| Crystal | Symmetry | System | Functional | Static dielectric constant κ |
|---|---|---|---|---|
| ZrCoBi | No. 216 | +0.75% uniaxial strain along [110] | DFT-PBEsol | 29 |
| ScTlS2 | No. 194 | -1% biaxial strain in the (10-10) plane | DFT (r2SCAN) | 26 |